Computed values

Formula; Symmetry; Method; Result
C15H17ClN2O; P-1; r²SCAN+rVV10; "electron density of states mass 10 m_e; effective density of conduction states at 300 K 8.4e+20 per cm³; distance to the next conduction band 0.04 eV; hole mass 4.2 m_e; hole density of states mass 5.0 m_e; effective density of valence states at 300 K 2.8e+20 per cm³"
Ag2MgF4; Cmmm; DFT (r2SCAN); "electron density of states mass 0.54 m_e; effective density of conduction states at 300 K 9.9e+18 per cm³; distance to the next conduction band 3.63 eV; hole mass 1.6 m_e; hole density of states mass 4.6 m_e; effective density of valence states at 300 K 2.5e+20 per cm³"
Sr6AsP2N; P21/c; r²SCAN+rVV10; "electron density of states mass 0.23 m_e; effective density of conduction states at 300 K 2.8e+18 per cm³; distance to the next conduction band 0.55 eV; hole mass 2.3 m_e; hole density of states mass 3.8 m_e; effective density of valence states at 300 K 1.9e+20 per cm³"
ordered CdSn0.5Si0.5As2; I-4; r²SCAN+rVV10; "electron density of states mass 0.050 m_e; effective density of conduction states at 300 K 2.8e+17 per cm³; distance to the next conduction band 0.99 eV; hole mass 0.44 m_e; hole density of states mass 0.79 m_e; effective density of valence states at 300 K 1.8e+19 per cm³"
In5Cl9; R-3c; r²SCAN+rVV10; "electron density of states mass 1.0 m_e; effective density of conduction states at 300 K 2.5e+19 per cm³; distance to the next conduction band 0.22 eV; hole mass 4.2 m_e; hole density of states mass 10 m_e; effective density of valence states at 300 K 8.1e+20 per cm³"
SrPb2S3; Immm; r²SCAN+rVV10; "electron density of states mass 0.86 m_e; effective density of conduction states at 300 K 2e+19 per cm³; distance to the next conduction band 0.22 eV; hole mass 0.31 m_e; hole density of states mass 0.51 m_e; effective density of valence states at 300 K 9e+18 per cm³"
MnVF4; P21/c; r²SCAN+U; "electron density of states mass 0.57 m_e; effective density of conduction states at 300 K 1.1e+19 per cm³; distance to the next conduction band of its spin 1.22 eV; hole density of states mass 33 m_e; effective density of valence states at 300 K 4.7e+21 per cm³; distance to the next valence band of its spin 0.04 eV"
C10H20O2; P21; r²SCAN+rVV10; "electron density of states mass 7.1 m_e; effective density of conduction states at 300 K 4.7e+20 per cm³; distance to the next conduction band 0.00 eV; hole mass 5.8 m_e; hole density of states mass 14 m_e; effective density of valence states at 300 K 1.3e+21 per cm³"
V4O5F7; P1; r²SCAN+U; "electron density of states mass 3.2 m_e; effective density of conduction states at 300 K 1.5e+20 per cm³; distance to the next conduction band of its spin 0.34 eV; distance to the conduction bottom of the other spin 0.71 eV; hole mass 6.0 m_e; hole density of states mass 3.7 m_e"
C12H12Cl4Cu2N6; C2/c; r²SCAN+rVV10; "electron density of states mass 10 m_e; effective density of conduction states at 300 K 8.1e+20 per cm³; distance to the next conduction band of its spin 0.00 eV; hole mass 11 m_e; hole density of states mass 7.5 m_e; effective density of valence states at 300 K 5.1e+20 per cm³"
DyPaMoO6; P42nm; DFT (r2SCAN); "electron density of states mass 6.3 m_e; effective density of conduction states at 300 K 4e+20 per cm³; distance to the next conduction band of its spin 0.00 eV; distance to the conduction bottom of the other spin 0.74 eV; hole mass 13 m_e; hole density of states mass 6.6 m_e"
MgMnF6; P-31c; r²SCAN+U; "electron density of states mass 30 m_e; effective density of conduction states at 300 K 4.1e+21 per cm³; distance to the next conduction band of its spin 0.00 eV; hole mass 7.7 m_e; hole density of states mass 15 m_e; effective density of valence states at 300 K 1.4e+21 per cm³"
C10H10Br4MnN2; C2/c; r²SCAN+rVV10; "electron density of states mass 11 m_e; effective density of conduction states at 300 K 9.1e+20 per cm³; distance to the next conduction band of its spin 0.00 eV; hole density of states mass 20 m_e; effective density of valence states at 300 K 2.2e+21 per cm³; distance to the next valence band of its spin 0.09 eV"
DyAg(C2O4)(SO4)·H2O; C2/m; r²SCAN+rVV10; "electron density of states mass 9.5 m_e; effective density of conduction states at 300 K 7.3e+20 per cm³; distance to the next conduction band 0.03 eV; hole mass 3.2 m_e; hole density of states mass 7.7 m_e; effective density of valence states at 300 K 5.4e+20 per cm³"
Cu2PtBr6; R-3; r²SCAN+rVV10; "electron density of states mass 4.2 m_e; effective density of conduction states at 300 K 2.1e+20 per cm³; distance to the next conduction band 0.19 eV; hole mass 3.1 m_e; hole density of states mass 8.6 m_e; effective density of valence states at 300 K 6.3e+20 per cm³"
IrPSe; P21/c; DFT (r2SCAN); "electron density of states mass 1.9 m_e; effective density of conduction states at 300 K 6.7e+19 per cm³; distance to the next conduction band 0.00 eV; hole mass 0.40 m_e; hole density of states mass 0.72 m_e; effective density of valence states at 300 K 1.5e+19 per cm³"